Compound & Case & Theory & Mean Bader charge of Zr [e] & Mean Bader charge of O [e] \\
\hline
tetragonal (P42/nmc) ZrO2 & clamped to the polar phase's (101) plane at -3% biaxial strain, in its own lowest orientation & r2SCAN+rVV10 & 2.69 & -1.35 \\
monoclinic (P21/c) ZrO2 with uncompensated vacancies on 3.12% of the O sites & clamped to the polar phase's (001) plane at +2% biaxial strain, in its own lowest orientation, Zr32O62 cell & r2SCAN+rVV10 & 2.61 & -1.35 \\